DFT results

rock-salt ZnO (Fm-3m), (110) surface, 10.7 Å film; SevenNet-l3i5 (machine-learned potential); specific surface energy: 1.37 J/m²
stishovite (SiO2) (P42/mnm), (001) surface, 4.0 Å film; PBE; specific surface energy: 2.83 J/m²; vs observed: SiO2 (amorphous): mean surface energy = 0.27 J/m² (surface enthalpy)
CaPd$_2$As$_2$ (100) surface (I4/mmm), 6.4 Å film; LDA (remark: doubtful: it includes the strain energy of another functional's geometry); specific surface energy: 1.03 J/m²
Ir2B3 (C2/m), (100) surface, 20.9 Å film; PET-MAD-S 1.6 (machine-learned potential); specific surface energy: 1.35 J/m²
titanium monosilicide (100) surface (Cmmm), 9.0 Å film; LDA (remark: doubtful: it includes the strain energy of another functional's geometry); specific surface energy: 1.96 J/m²
alpha-iron (001) surface, 4.2 Å film; PBE; specific surface energy: 2.48 J/m²; vs observed: Fe (Im-3m): mean surface energy = 2.1 J/m² (generally measured just below the melting point)
Ga$_3$P$_2$As (100) surface (I-4m2), 3.9 Å film; PW91 (remark: doubtful: it includes the strain energy of another functional's geometry); specific surface energy: 0.54 J/m²
TiMoSi$_2$ (100) surface (Pmn2$_1$), 5.9 Å film; r²SCAN; specific surface energy: 2.00 J/m²
CuPt-type In$_{0.5}$Al$_{0.5}$P (11-20) surface, 4.0 Å film; r²SCAN (remark: doubtful: it includes the strain energy of another functional's geometry); specific surface energy: 0.66 J/m²
Ga$_2$NP (11-20) surface (R3m), 7.0 Å film; PBEsol; specific surface energy: 0.57 J/m²
Z-phase NbCrN (100) surface, 7.6 Å film; PET-OMAD-S (machine-learned potential); specific surface energy: 3.05 J/m²
WZ indium arsenide (10-10) surface, 15.1 Å film; PET-MAD-S 1.6 (machine-learned potential); specific surface energy: 0.50 J/m²; vs observed: InAs (F-43m): surface energy = 0.43 J/m² (single crystal, (110) face, indentation)
TiNiCu (I4mm), (110) surface, 6.5 Å film; PBE (remark: doubtful: it includes the strain energy of another functional's geometry); specific surface energy: 1.93 J/m²
SmPtSi3 (I4mm), (100) surface, 4.3 Å film; PET-OMat-S (machine-learned potential); specific surface energy: 0.98 J/m²
Ta2W (Fmmm), (100) surface, 9.7 Å film; vdW-DF-cx (remark: doubtful: it includes the strain energy of another functional's geometry); specific surface energy: 3.61 J/m²
Hg$_2$ZnSSe$_2$ (010) surface (Cm), 8.5 Å film; Stillinger-Weber (force field); specific surface energy: 0.69 J/m²
thorium monoantimonide (001) surface (Fm-3m), 12.6 Å film; PBEsol; specific surface energy: 0.71 J/m²
lithium oxide (111) surface (Fm-3m), 10.7 Å film; rigid-ion Morse (force field); specific surface energy: 0.65 J/m²
NaBiF4 (R-3m), (11-20) surface, 8.0 Å film; LDA; specific surface energy: 0.35 J/m²
PtTe (10-10) surface (P6$_3$/mmc), 18.3 Å film; PBE (remark: doubtful: it includes the strain energy of another functional's geometry); specific surface energy: 0.29 J/m²
SnGeSeTe (010) surface (R3m), 8.4 Å film; PW91 (remark: doubtful: it includes the strain energy of another functional's geometry); specific surface energy: 0.20 J/m²
rock salt lead telluride (001) surface, 9.7 Å film; PET-OMat-S (machine-learned potential); specific surface energy: 0.17 J/m²
ordered Cs$_{0.5}$Na$_{0.5}$Cl (11-20) surface (R-3m), 11.1 Å film; PET-MAD-S 1.6 (machine-learned potential); specific surface energy: 0.22 J/m²
ordered W$_{0.75}$Mo$_{0.25}$ (010) surface (Cmmm), 8.9 Å film; PBE (remark: doubtful: it includes the strain energy of another functional's geometry); specific surface energy: 3.13 J/m²
hcp silver (0001) surface (P6$_3$/mmc), 7.1 Å film; PBEsol; specific surface energy: 0.98 J/m²; vs observed: Ag (Fm-3m): mean surface energy = 1.1 J/m²
β-Sn (I41/amd), (100) surface, 11.6 Å film; WC (remark: doubtful: it includes the strain energy of another functional's geometry); specific surface energy: 0.50 J/m²; vs observed: Sn (I41/amd): mean surface energy = 0.673 J/m² (at melting point, in vacuum, zero creep)
Ru$_2$Al$_3$ (001) surface (I4/mmm), 21.5 Å film; PBEsol (remark: doubtful: it includes the strain energy of another functional's geometry); specific surface energy: 1.48 J/m²
TaSTe (001) surface (I-4m2), 10.4 Å film; PBEsol; specific surface energy: 0.41 J/m²
Co (Fm-3m), (001) surface, 5.2 Å film; MACE-MPA-0 (machine-learned potential); specific surface energy: 2.65 J/m²; vs observed: Co (Fm-3m): mean surface energy = 2.282 J/m² (high temperature, near melting point)
FeAl (Pm-3m), (110) surface, 6.1 Å film; PBE; specific surface energy: 2.01 J/m²
AgAu$_2$ (010) surface (Immm), 10.2 Å film; WC (remark: doubtful: it includes the strain energy of another functional's geometry); specific surface energy: 1.33 J/m²
SnSi$_4$C$_2$Ge$_3$ (010) surface (Cm), 3.6 Å film; PET-OMAD-S (machine-learned potential); specific surface energy: 1.00 J/m²